Task: estimate the DFT (PBEsol) result for the band of the bend of OH bonded to two Hf (the lower in wavenumber of 2 such; 3 modes per cell) on HfO2(-111) (monoclinic, hydroxylated, terminal OH 2.3/nm², bridging OH 2.3/nm²) (simulation cell of 1.3 nm²) (remark: not checked against measurements; rough, from few k-points).
Answer: in-plane IR intensity per cell (x + y) 470 km/mol

Task: estimate the HSE06 ΔSCF on r2SCAN+rVV10 geometries result for a Mo atom (in CHCl3MoO2; bonded to 2 O and 3 Cl, and to O of the surface) of the adsorbed product of the step O-MoCl4* + HCOOH → O-MoCl3(O2CH)* + HCl (earlier: MoCl5 binds at O-H and loses Cl as HCl) on α-cristobalite SiO2 (101) with silanol number αOH = 4.9 nm⁻² (single silanols) (adsorbed at an areal density of 0.61/nm²) (remark: its lab check passed, but had no case like this; its calibration, in a metal, may not carry over; the product may have lower forms; less sure, as electrons probably drifted into a level that the hole pulls down; about the mean of a spin-split line; functionals disagree widely; less sure for a transition metal in a compound).
Answer: Mo 3d5/2 core-electron binding energy (CEBE) from the adsorbate-free substrate's vacuum level on a scale anchored to one measured line 239.52 eV

Task: estimate the r2SCAN+rVV10 result for wurtzite AlN with Mg on 16.7% of the cation sites and Hf on 16.7% of the cation sites (stress-free, one quasi-random Al32Mg8Hf8N48 cell, single domain) (remark: not checked against measurements).
Answer: second-order elastic constant C11 313 GPa, second-order elastic constant C12 140 GPa, second-order elastic constant C13 122 GPa, second-order elastic constant C33 232 GPa and second-order elastic constant C44 101 GPa

Q: What does DFT (r2SCAN) give for an In atom (bonded to 5 O at 2.05 to 2.26 Å) in amorphous In-Ga-Zn oxide (In:Ga:Zn = 2:1:1) (defect-free, quenched sample 6) (remark: such values missed their lab check, which had only other elements; a learned potential made the glass)?
A: The ¹¹⁵In C_Q is -147 MHz and the asymmetry parameter η of the electric field gradient tensor is 0.11.

Task: estimate the ωB97X-D3(BJ) result for the transition state for the gas-phase protolysis reaction MoOF4 + HCl → MoOClF3 + HF (on the singlet surface).
Answer: d(H–F) of the forming bond 1.13 Å and Mayer bond order of the forming H-F bond 0.48

Q: What does DFT (r2SCAN) give for the asymmetric 43.2° grain boundary (5 -8 4)/(-10 -2 1) (Σ35) in bcc Mo?
A: The interface excess volume per area is 0.22 Å and the smallest distance between two Mo atoms is 2.44 Å.

Task: estimate the r2SCAN+rVV10 result for a surface Cl atom (bonded to Ga of the adsorbate; 2.6 Å above the adsorbate-free surface's top heavy atom) beside reacted GaMe3 (split into C2H6ClGa (with Cl from the slab, with no bond to the surface) and CH3 (on Si)) on Si(100)-(2×1) with the dangling bond of every dimer atom saturated by one Cl (adsorbed at an areal density of 0.85/nm²) (remark: other products may be lower).
Answer: Cl(surface)-Ga(adsorbate) bond distance 2.18 Å

Task: estimate the rev-vdW-DF2 result for SiBr2I* → SiBr2* + I* on C49 TiSi2(021) (Si-terminated, a < c < b setting) (remark: this method missed its lab check; the surface itself rearranges; a bond is so stretched that an adsorbate may be little more than its pieces; a lower path, on which other bonds change too, may exist; the barrier may be far too high, as the path may not begin at the reactant's lowest pose).
Answer: energy barrier for the surface reaction from the adsorbed initial state 0.50 eV

Task: estimate the DFT (r2SCAN) result for Al_Si at a 30° Si-core Shockley partial on the (0001) basal plane of hexagonal SiC (P63mc) (4H polytype, Burgers vector 1/3⟨1-100⟩, line along ⟨11-20⟩, glide plane (0001), core structure: glide set, with its core atoms paired along the line, one defect per 12.3 Å of line).
Answer: d_min(Al–X) in bulk, X = any neighboring atom, charge state -1 1.97 Å and Lowdin charge of Al, bulk defect in charge state -1 0.83 e

Task: estimate the r2SCAN + a Boltzmann size-effect model result for orthorhombic Mo2CoB2 (Immm) ((100) surface orientation, [010] transport direction, no grain boundaries, purely diffuse surface scattering) (remark: not checked against measurements; its bulk resistivity comes from a calculation that missed its lab check).
Answer: 295 K resistivity of a 5 nm-thick film 23.7 uOhm cm, 295 K resistivity of a 10 nm-thick film 19.6 uOhm cm and 295 K resistivity of a 20 nm-thick film 17.6 uOhm cm

Task: estimate the ωB97M-V//ωB97X-D3(BJ) result for the gas-phase dissociation FeI2(CO)⁺ (rearranged) → FeI(CO) + I⁺ (remark: not checked against measurements; includes a large, rough spin-orbit shift; spin-contaminated).
Answer: D(0 K) 3.61 eV

Q: What does r2SCAN+rVV10 give for HfO2 + 6.25 at.% Sm (cation basis), orthorhombic Pbca, antipolar, with 1.56% of O sites empty to balance the dopant charge (no applied stress, one SQS realization with cell contents Hf30Sm2O63)?
A: The ECN(Sm) is 6.9, the average first-shell bond length of Sm is 2.337 Å, the ECN(Hf) is 6.7, the average first-shell bond length of Hf is 2.128 Å, the ECN(O) is 3.4 and the average first-shell bond length of O is 2.133 Å.

Q: What does B3LYP-D4/C-PCM give for H2SO4-assisted hydrolysis of the Si–O bond in the SiO2 cluster model Si(OSiH3)2F-OSiH3 in aqueous solution (3 additional explicit water molecules, 1 M preassociated etchant, associative pathway) (remark: this method missed its lab check)?
A: The ΔG at 25 °C from the lower to the upper of the two points defining the ωB97M-V barrier is 74.3 kJ mol⁻¹.

Task: estimate the r2SCAN+SOC + Boltzmann transport with a constant mean free path result for orthorhombic Sr2Cu2O5 (Pbam) (r2SCAN-relaxed structure, c < a < b) (remark: not checked against measurements; it has a gap, or nearly one, in some functional, so may be no metal).
Answer: three-axis average of the transverse orbital MR at a field-mean free path product of 100 T nm 2.0 %, three-axis average of the transverse orbital MR at a field-mean free path product of 1000 T nm 60 %, three-axis-averaged longitudinal orbital magnetoresistance at Bλ = 100 T·nm 0.44 % and three-axis-averaged longitudinal orbital magnetoresistance at Bλ = 1000 T·nm 8.3 %

Q: What does DFT (PBEsol) give for tetragonal (P42/nmc) Hf0.5Zr0.5O2 with Ce on 12.5% of the cation sites (clamped to the polar phase's (111) plane at -2% biaxial strain, in its own lowest orientation, one quasi-random Hf14Zr14Ce4O64 cell) (remark: not checked against measurements; the tetragonal cell is distorted, and is tetragonal only on average)?
A: The min(apc, bpc, cpc) is 5.113 Å, the bpc (apc ≤ bpc ≤ cpc) is 5.122 Å and the pseudocubic long-axis length is 5.240 Å.

Q: What does RPBE give for a Ru self-adatom on Ru(0001) with 25 at.% Pd in the outermost layer (remark: not checked against measurements; the added element's arrangement is assumed)?
A: The adatom migration barrier for hopping in the most favorable direction is 1.382 eV.